At the ωB97M-V without VV10//ωB97X-D3(BJ) level, gaseous Mg(EtCp)(OH) (name: (ethylcyclopentadienyl)(hydroxo)magnesium) (remark: not checked against measurements) shows a mean static electronic polarizability of 15.1 Å³.

According to ωB97M-V without VV10//ωB97X-D3(BJ), gaseous Ru(PF3)5 (name: pentakis(trifluorophosphine)ruthenium) (remark: not checked against measurements) has a mean static electronic polarizability of 22.3 Å³.

At the ωB97M-V without VV10//ωB97X-D3(BJ) level, gaseous YCl2(OSiMe3) (name: dichloro(trimethylsiloxo)yttrium) (remark: not checked against measurements) shows a mean static electronic polarizability of 19.3 Å³.